{"formula": "a-GaZnO (Ga:Zn = 1:2)", "case": "O atom (bonded to 1 Ga and 3 Zn; 3.72 Å from the defect) at interstitial H (charge +1; as a hydroxyl; nearest metals Zn at 2.3 Å, Zn at 2.5 Å, Ga at 2.6 Å, Zn at 2.8 Å and Ga at 2.9 Å)", "xc": "r²SCAN", "remark": "such values missed their lab check; a learned potential made the glass; includes a lasting rearrangement of the glass; the sign means little, as η is near 1", "¹⁷O NMR quadrupolar coupling parameter C_Q [MHz]": 2.41, "electric-field-gradient (EFG) asymmetry η": 1}
{"formula": "C", "sg": "Fd-3m, #227", "case": "O_C-Mg_C pair, charge +1, spin 3/2, about Cs symmetry, nucleus: O with 2 C at 1.42 Å and 1 Mg at 1.72 Å, part of the defect, 2.09 Å from the atom with the most spin", "xc": "r2SCAN on HSE06 geometries", "remark": "the ground state is unsure; in a test radical the isotropic part was over 25% off the all-electron value", "isotropic ¹⁷O hyperfine constant A_iso [MHz]": -57.9, "A_dip(¹⁷O) (A∥ = A_iso + 2A_dip) [MHz]": -5.15}
{"formula": "chlorine substituting for oxygen in amorphous indium gallium zinc oxide (In:Ga:Zn = 3:2:1)", "case": "Fermi level at the conduction band minimum, against ½Cl2 and ½O2", "xc": "HSE06 (relaxed in HSE06)", "remark": "a learned potential made the glass; not checked against measurements", "formation energy spread (1σ) over sites at charge +1 [eV]": 0.55}
{"formula": "F-for-O substitution in amorphous Ga-Zn oxide with 1 Ga to every 5 Zn", "case": "at an O site originally bonded to Ga at 1.80 Å, Ga at 1.82 Å, Zn at 1.96 Å", "xc": "HISS", "remark": "a learned potential made the glass; not checked against measurements; one site in one model; includes a lasting rearrangement of the glass", "energy of reaction of ½F2 with the oxygen vacancy of charge 0 to give a filled site of charge +1 (Fermi level at the bottom of the conduction band, negative if energetically favourable) [eV]": -4.26, "energy of reaction of ½F2 with the oxygen vacancy of charge +2 to give a filled site of charge +1 (Fermi level at the bottom of the conduction band, negative if energetically favourable) [eV]": -6.76}
{"formula": "ordered Ga0.5Al0.5Sb", "sg": "P-4m2, #115", "case": "Sc_Ga, an ordered alloy, with the pure elements as reservoirs", "xc": "HSE", "remark": "a hybrid suits this metal reservoir poorly; not checked against measurements", "ΔHf (EF = E_VBM + Eg/2) [eV]": -0.25, "preferred defect charge q with the electron chemical potential at mid-gap [e]": 0.00, "E_f(q = 0, EF = E_VBM) [eV]": -0.25}
{"formula": "GaAs", "case": "S_As-Ga_As pair, charge +1, spin 1, about Cs symmetry, nucleus: S with 4 Ga at 2.44 to 2.50 Å, part of the defect, 4.03 Å from the atom with the most spin", "xc": "PBEsol on HSE06 geometries", "remark": "the ground state is unsure; the isotropic part lacks core polarization", "isotropic ³³S hyperfine constant [MHz]": -0.43, "dipolar part T of the ³³S hyperfine tensor (A∥ = A_iso + 2T) [MHz]": 0.29}
{"formula": "VN", "sg": "P-6m2, #187", "case": "vacancy-mediated migration of Ga, on V's site, paired with a vacancy of V", "xc": "PBEsol on r2SCAN geometries", "remark": "not checked against measurements; a structure wasn't relaxed in its final electronic state; activation energies built on it missed their lab check", "migration energy in the (001) plane [eV]": 2.75, "upper-bound activation energy for migration in three dimensions [eV]": 3.12, "highest transition-state energy among the impurity hops, referenced to the ground-state impurity–vacancy complex [eV]": 1.01}
{"formula": "α-Al2O3", "sg": "R-3c, #167", "case": "Zr_Al-N_O pair, in its lowest form at each charge", "xc": "DD-r2SCAN", "remark": "the supercell may bias an open shell's anisotropy; not checked against measurements", "dE_f/dε_∥ ((001) biaxial strain, tension positive, charge state -1, EF = E_VBM) [meV/%]": -558, "rate of change of the formation energy with uniaxial-stress tensile strain along [100], q = -1, Fermi energy at the valence band edge, lowest value over orientations [meV/%]": -210, "max. dE_f/dε over orientations (uniaxial stress ∥ [100], tensile ε > 0, q = -1, EF = E_VBM) [meV/%]": -172}